DFT-r2SCAN gives rhombohedral Ba2BiAlO6 (R-3m) an electron effective mass of 0.35 m_e.
DFT-r2SCAN predicts that gamma-barium metaphosphate has an electron effective mass of 0.51 m_e.
r2SCAN+U predicts that MgNi2IrO6 (R3) has an electron effective mass of 1.30 m_e.
r2SCAN+rVV10 predicts that triclinic MgGa2Te3Se (P1) has an electron effective mass of 0.43 m_e.
DFT-r2SCAN gives trigonal Gd2PuO6 (P-3m1) an electron effective mass of 33.00 m_e.
DFT-r2SCAN predicts that Mg3(PO4)2 (P-1) has an electron effective mass of 0.48 m_e.
r2SCAN+U+rVV10 predicts that NiAu2F8 (C2) has an electron effective mass of 2.40 m_e.
r2SCAN+rVV10 gives monoclinic CsRb2ZrCl8 (P2/m) an electron effective mass of 0.41 m_e.
r2SCAN+rVV10 predicts that monoclinic Rb2BaZn2S4 (C2/m) has an electron effective mass of 0.33 m_e.
r2SCAN+U+rVV10 gives triclinic C10H22MnN4O16P4 (P-1) an electron effective mass of 26.00 m_e.
r2SCAN+rVV10 gives monoclinic Rb2MnSeS2 (C2/m) an electron effective mass of 4.00 m_e.
DFT-r2SCAN predicts that hexagonal TlScS2 (P6_3/mmc) has an electron effective mass of 1.10 m_e.
r2SCAN+U gives monoclinic Zn3Mn6O16 (P2_1) an electron effective mass of 19.00 m_e.
r2SCAN+rVV10 gives triclinic C20H20Cl2CoN4O10 (P-1) an electron effective mass of 2.40 m_e.
r2SCAN+rVV10 predicts that monoclinic C12H8N2O4S (C2/c) has an electron effective mass of 3.30 m_e.
DFT-r2SCAN gives triclinic La(SeO3)F (P-1) an electron effective mass of 2.10 m_e.
r2SCAN+rVV10 predicts that orthorhombic NaLiCdBr4 (Imma) has an electron effective mass of 0.37 m_e.
r2SCAN+rVV10 predicts that CuGa3As2Te2 (P-4m2) has an electron effective mass of 0.10 m_e.
r2SCAN+U gives monoclinic ZnCrF5 (C2/c) an electron effective mass of 1.90 m_e.
When SiC (R3m) is measured, the electron mass is 1 m_e (15R). DFT-r2SCAN predicts that 15R-silicon carbide has an electron effective mass of 0.36 m_e.
r2SCAN+U+rVV10 gives triclinic TlMnPdCl6 (P1) an electron effective mass of 4.10 m_e.
r2SCAN+rVV10 gives orthorhombic ScAlTe3 (Ama2) an electron effective mass of 0.74 m_e.
DFT-r2SCAN gives orthorhombic KO4H4F (Pbca) an electron effective mass of 3.20 m_e.